Simulation summary

Compound; System; Method; Remark; Result
amorphous In-Ga oxide (In:Ga = 2:1); "O atom (bonded to 2 In and 2 Ga; 3.88 Å from the defect) at an O vacancy (charge 0; the missing O was bonded to 4 In; nearest metals In at 1.8 Å, In at 1.9 Å, In at 2.4 Å, In at 2.5 Å and Ga at 3.5 Å)"; r2SCAN meta-GGA; "such values missed their lab check; a learned potential made the glass"; "¹⁷O C_Q -3.61 MHz; asymmetry parameter of the nuclear quadrupole interaction 0.81"
amorphous In-Zn-O with In:Zn = 1:2; O atom (bonded to 2 In and 1 Zn at 1.96 to 2.14 Å), defect-free, quenched sample 4; HSE06 on r2SCAN geometries; "such values missed their lab check; a learned potential made the glass"; ¹⁷O C_Q 5.51 MHz
amorphous Ga-Zn-O with Ga:Zn = 2:1; O atom (bonded to 2 Ga and 1 Zn at 1.81 to 1.97 Å), defect-free, quenched sample 7; r2SCAN meta-GGA; "such values missed their lab check; a learned potential made the glass"; "¹⁷O C_Q 5.80 MHz; asymmetry parameter of the nuclear quadrupole interaction 0.40"
amorphous Ga-Zn-O with Ga:Zn = 1:5; "O atom (bonded to 1 Ga and 3 Zn; 3.78 Å from the defect) at an O vacancy holding one H (charge -1; as H on metal; the missing O was bonded to 1 Ga and 3 Zn; nearest metals Zn at 1.6 Å, Zn at 2.2 Å, Zn at 2.2 Å, Ga at 2.3 Å and Zn at 3.3 Å)"; r2SCAN meta-GGA; "such values missed their lab check; a learned potential made the glass; it may ionize in a larger cell; metals trap two of the electrons, and in HSE06 such forms are almost never as stable as charge +1"; "¹⁷O C_Q 1.95 MHz; asymmetry parameter of the nuclear quadrupole interaction 0.39"
amorphous In-Ga-Zn oxide (In:Ga:Zn = 2:3:1); "O atom (bonded to 1 In, 1 Ga and 2 Zn; 2.95 Å from the defect) at interstitial H (charge -1; as H on metal; nearest metals Ga at 1.7 Å, Zn at 1.7 Å, Ga at 2.5 Å, In at 3.5 Å and In at 3.6 Å)"; LAK on r2SCAN geometries; "such values missed their lab check; a learned potential made the glass; usually not the lowest form at this charge; includes a lasting rearrangement of the glass"; ¹⁷O C_Q -1.11 MHz
a-In–Ga–Zn–O with cation ratio In:Ga:Zn = 1:3:6; "O atom (bonded to 1 In, 1 Ga and 2 Zn; 3.46 Å from the defect) at an O vacancy with one H 4.0 Å away (charge -1; as H on metal; the missing O was bonded to 2 Ga and 2 Zn; the metals nearest to the vacant site are Ga at 1.3 Å, Zn at 1.8 Å, Zn at 2.0 Å, Zn at 3.1 Å and Ga at 3.6 Å)"; r2SCAN meta-GGA; "such values missed their lab check; a learned potential made the glass; metals trap two of the electrons, and in HSE06 such forms are almost never as stable as charge +1; includes a lasting rearrangement of the glass; the sign means little, as η is near 1"; "¹⁷O C_Q -1.05 MHz; asymmetry parameter of the nuclear quadrupole interaction 0.95"
amorphous Ga-Zn-O with Ga:Zn = 1:2; O atom (bonded to 2 Ga and 1 Zn at 1.84 to 2.02 Å), defect-free, quenched sample 7; HSE06 on r2SCAN geometries; "such values missed their lab check; a learned potential made the glass"; ¹⁷O C_Q 4.82 MHz
a-In–Ga–Zn–O with cation ratio In:Ga:Zn = 1:2:1; "O atom (bonded to 2 In, 1 Ga and 1 Zn; 2.96 Å from the defect) at an O vacancy with one H 3.9 Å away (charge -1; as H on metal; the missing O was bonded to 1 In and 2 Ga; the metals nearest to the vacant site are In at 1.4 Å, Ga at 1.7 Å, Zn at 2.2 Å, Ga at 2.8 Å and Zn at 3.6 Å)"; r2SCAN meta-GGA; "such values missed their lab check; a learned potential made the glass; metals trap two of the electrons, and in HSE06 such forms are almost never as stable as charge +1; the sign means little, as η is near 1"; "¹⁷O C_Q -2.48 MHz; asymmetry parameter of the nuclear quadrupole interaction 0.98"
amorphous In-Ga oxide (In:Ga = 3:1); "O atom (bonded to 2 In and 1 Ga; to 1 In and 2 Ga without the defect; 2.62 Å from the defect) at interstitial H (charge -1; as a hydroxyl; nearest metals In at 2.6 Å, In at 2.6 Å, In at 2.7 Å, In at 2.7 Å and In at 3.1 Å)"; HSE06 on r2SCAN geometries; "such values missed their lab check; a learned potential made the glass; metals trap two of the electrons, and in HSE06 such forms are almost never as stable as charge +1; includes a lasting rearrangement of the glass"; ¹⁷O C_Q 5.17 MHz
amorphous In-Ga-O with In:Ga = 1:2; "O atom (bonded to 3 Ga; 3.87 Å from the defect) at interstitial H (charge +1; as a hydroxyl; nearest metals Ga at 2.4 Å, Ga at 2.5 Å, In at 2.5 Å, Ga at 2.6 Å and In at 2.8 Å)"; r2SCAN meta-GGA; "such values missed their lab check; a learned potential made the glass; the sign means little, as η is near 1"; "¹⁷O C_Q -4.02 MHz; asymmetry parameter of the nuclear quadrupole interaction 0.95"
a-In–Ga–Zn–O with cation ratio In:Ga:Zn = 4:1:1; "O atom (bonded to 3 In; 3.42 Å from the defect) at interstitial H (charge +1; as a hydroxyl; nearest metals Zn at 2.5 Å, In at 2.6 Å, In at 2.6 Å, In at 3.3 Å and Zn at 3.4 Å)"; HSE06 on r2SCAN geometries; "such values missed their lab check; a learned potential made the glass"; ¹⁷O C_Q 4.00 MHz
amorphous In-Ga-Zn oxide (In:Ga:Zn = 10:1:1); "O atom (bonded to 1 In and 3 Zn; 3.78 Å from the defect) at interstitial H (charge +1; as a hydroxyl; nearest metals In at 2.6 Å, Ga at 2.7 Å, In at 2.7 Å, In at 3.3 Å and In at 3.4 Å)"; HSE06 on r2SCAN geometries; "such values missed their lab check; a learned potential made the glass; includes a lasting rearrangement of the glass"; ¹⁷O C_Q -1.87 MHz